First-principles data

Formula, Space group, Theory, Formation energy [eV per atom]
ZnBe3Se3S, Pmn2_1, r²SCAN, -0.95
Ba2Hf2Si3O12, P2_13, r²SCAN, -3.39
PdPtTi4Sn14O40, P-1, r2SCANh, -2.00
Er2SiO5, C2/c, r²SCAN, -3.66
Ca2MgSn3Te6, P-3m1, HSE06+D3, -0.91
Ta5Ge2Si, I4/mcm, r²SCAN, -0.50
Cu2Al3, P-3m1, r²SCAN, -0.19
GdCrO4, I4_1/amd, r²SCAN, -2.79
V3WTe2, C2/m, GGA-PBEsol, -0.11
SrPb2NdGaTi3O12, P1, r²SCAN, -2.85
H2Si2C2O, P-3m1, r²SCAN, -0.81
Li2LaAlO4, P3_121, HSE, -2.85
TaTe2, Pnma, r2SCAN+D4, -0.41
Rb8WMo8Sb6TeO48, C2, r²SCAN, -1.98
Bi2Nb5O4, I4/mmm, r2SCAN+rVV10, -1.54
NaRhSi, Pnma, r²SCAN, -0.50
Ba2TaP3, Pnma, r²SCAN, -1.14
La4Zn2O, I4/mmm, r²SCAN, -1.04
Cs2AgTaTe4, Fddd, r2SCAN+rVV10, -0.80
calcite-type AlBO3, -, r2SCAN+rVV10, -3.02
Ti3Al6Ge, Cmmm, GGA-PBEsol, -0.38
Ba2N, R3m, r2SCAN+rVV10, -0.52
Ta2MnCo5B2, P4/mbm, r²SCAN, -0.39
ScZrPd, P4/nmm, r²SCAN, -0.54